DFT results

| crystal | system | method | remark | initial-state ΔBE(O 1s) vs. defect-free crystal (single atom at r = 0.5 Å from defect center) [eV] | initial-state ΔBE(O 1s) vs. defect-free crystal (single atom at r = 2.6 Å from defect center) [eV] | initial-state O 1s core-level binding-energy shift relative to the perfect crystal (single atom 2.7 Å from the defect center, lower value of the 2 inequivalent sites at that distance) [eV] | initial-state O 1s core-level binding energy shift relative to the pristine crystal for an atom 2.7 Å from the defect center (higher value of 2 inequivalent site types at that distance) [eV] | initial-state O 1s core-level binding-energy shift relative to the perfect crystal (single atom 2.8 Å from the defect center, lower value of the 2 inequivalent sites at that distance) [eV] | initial-state O 1s core-level binding energy shift relative to the pristine crystal for an atom 2.8 Å from the defect center (higher value of 2 inequivalent site types at that distance) [eV] |
|---|---|---|---|---|---|---|---|---|---|
| m-HfO2 | Y on the Hf site paired with Si on the Hf site (Y_Hf–Si_Hf), defect charge of -1 | r2SCAN | such values missed their lab check | 0.03 | -0.46 | -0.07 | 0.48 | -0.53 | 0.45 |